Simulation summary

With r²SCAN+SOC, we obtain for an Au4Ag4Sn(1 1 0) slab (I4/mmm, no. 139) (18.9 Å film) a work function φ of 4.5 eV.